Simulation summary

compound; case; functional; remark; ²⁷Al isotropic hyperfine coupling constant [MHz]; axial part b of the aluminum-27 hyperfine interaction (A∥ = A_iso + 2b) [MHz]
aluminium nitride (AlN); Si_Al-Zr_Al, charge +1, spin 1/2, about C1 symmetry, nucleus: Al with 4 N at 1.86 to 1.95 Å, 3.27 Å from the atom with the most spin; r2SCAN on HSE06 geometries; the isotropic part lacks core polarization; 13.5; 1.44